Calculated properties

1. NaBrF₂ (space group R-3m, rhombohedral), -1.2% biaxial strain in the (0001) plane: HSE06 hybrid DFT calculated smallest valence-to-conduction band gap at the same k-point 3.220 eV, median energy of optical excitations 10.98 eV, energy relative to the unstrained structure 1.056 meV per atom, average of the two in-plane principal stresses (tension taken as positive) -0.519 GPa
2. scheelite-type VLuO₄, -0.8% biaxial strain in the (001) plane: r2SCAN meta-GGA calculated smallest valence-to-conduction band gap at the same k-point 2.921 eV [measured: unstrained VLuO4 (I41/amd): band gap 3.8 eV (single crystal)]